Computed values

Task: estimate the DFT (r2SCAN) result for aluminum nitride (P6<sub>3</sub>mc) (hexagonal wurtzite, tensile loading parallel to [2-1-10], cell otherwise free to deform).
Answer: lateral strain normal to both the tensile axis and [0001] at 1% elongation -0.3 %, lateral strain normal to both the tensile axis and [0001] at 2.5% elongation -0.7 %, lateral strain normal to both the tensile axis and [0001] at 5% elongation -1.5 %, lateral strain normal to both the tensile axis and [0001] at 7.5% elongation -2.4 %, lateral strain normal to both the tensile axis and [0001] at 10% elongation -3.2 % and lateral strain normal to both the tensile axis and [0001] at 12.5% elongation -4.2 %